compound  symmetry  system  theory  remark  result
Zr2Sn3S5Se5  P3m1  neutral Se vacancy (site 1 of 5), 45-atom cell, from the pure elements  PET-MAD-S 1.6+D3(BJ) (machine-learned potential)  -  energy of formation 1.54 eV
CsCl-type cobalt monosilicide  Pm-3m, #221  Pd-on-Co substitution (Pd_Co), on 1 of 16 sublattice sites  PBEsol  -  N(E) within ~0.4 eV of EF 0.701 states/eV per atom; spin polarisation near the Fermi level -31.26 %; maximum spin magnetic moment on a single atom 0.550 Bohr magnetons
NbLa2NaO6  R3, #146  neutral antisite Nb on the La sublattice (Nb_La) (site 2 of 2), 30 atoms per supercell  DD-r2SCANH  doubtful  calculated largest spacing between adjacent energy levels near the Fermi level 2.695 eV
BiInS2  P21/m, #11  (100) surface, 12.5 Å thick film  LDA  doubtful: it includes the strain energy of another functional's geometry  specific surface energy 0.37 J/m²
Zr4C2N  Cmmm, #65  -  r2SCAN  -  N(E) within ~0.4 eV of EF 0.313 states/eV per atom; ΔH_mix relative to Zr4N3 (Cmmm) and Zr4C3 (Cmmm) -14.51 meV atom⁻¹
Al2Mo3W3  R32, #155  (10-10) surface, 10.1 Å thick film  HSE06  -  N(E) within ~0.2 eV of EF 0.461 states/eV per atom
pyrite-type PbO2  Pa-3  (001) surface, 10.8 Å film  HLE17  -  EA 8.96 eV
CsH2N  P1  -  HSE06  -  calculated largest spacing between adjacent energy levels near the Fermi level 3.106 eV; calculated gap between the highest occupied and lowest unoccupied levels 3.106 eV
CuV5  Cmmm, #65  -  PBEsol  -  compression modulus 193 GPa
Ga2PdCa5  Fmmm, #69  In-on-Ga substitution (In_Ga), on 1 of 8 sublattice sites  HSE06  doubtful: it relaxed to a cell whose proportions differ from the given one's by over 8%  substitution energy E_sub 0.20 eV
W2NiCoP4  P-3m1, #164  -  PBEsol  -  N(E) within ~0.4 eV of EF 0.316 states/eV per atom
In3BiTe6  P21/m, #11  -  HSE06+D3(BJ)  -  calculated minimum direct energy gap 0.669 eV
PdFeHf2Sb2  I-42d, #122  -  PBEsol  -  C44 71.79 GPa; max. Γ phonon freq. (computed cell) 262.2 cm-1; νH 0.292; longitudinal wave speed cL in a polycrystal 4.704 km/s; polycrystalline transverse sound velocity 2.550 km/s; θD from elastic constants 315.5 K
RaI2Br2  P1, #1  -  r2SCAN  -  average distance between each Br atom and its closest neighbour 2.784 angstrom
W2Ta5  R-3m, #166  neutral antisite Ta on the W sublattice (Ta_W), 28 atoms per supercell  HSE06  -  N(E) within ~0.4 eV of EF 0.776 states/eV per atom
Co2Ga2Sn  P-3m1  neutral Ga-on-Co antisite, 30-atom cell, from the pure elements  MACE-MPA-0 (machine-learned potential)  -  energy of formation 0.55 eV
Ni6Nb2Ta5  R-3m, #166  -  PBEsol  -  average volume per atom 14.0 A^3/atom
AlGa3Sb4  Pm, #6  -  HSE06  -  calculated largest spacing between adjacent energy levels near the Fermi level 0.759 eV; calculated gap between the highest occupied and lowest unoccupied levels 0.759 eV
Sc4AsS3  I4/mmm  neutral Sc vacancy (next to 1 As and 5 S), 32-atom cell  r2SCAN  -  N(E) within ~0.4 eV of EF 0.416 states/eV per atom
Cd2MgS2Te  P3m1, #156  (11-20) surface, 6.4 Å thick film  PBEsol  -  specific surface energy 0.38 J/m²
Ca3MnN3  Cmcm  neutral N vacancy (6-fold site), 56-atom cell  LDA  -  maximum spin magnetic moment on a single atom 1.809 Bohr magnetons
AlRh3La2Si4  P-4m2, #115  neutral Si-site vacancy (V_Si) (site 2 of 3), 30 atoms per supercell  LAK  doubtful: the average over energy may be far from the value at the Fermi level itself, and can even change the other way  N(E) within ~0.4 eV of EF 0.512 states/eV per atom
CsCl-type cesium hydride  Pm-3m, #221  (110) surface, 15.8 Å thick film  HSE06  -  ionization potential (IP) 3.44 eV
Sc4RhPd2In  R-3m  neutral Pd-on-In antisite, 32-atom cell, from the pure elements  r2SCAN  -  energy of formation -0.66 eV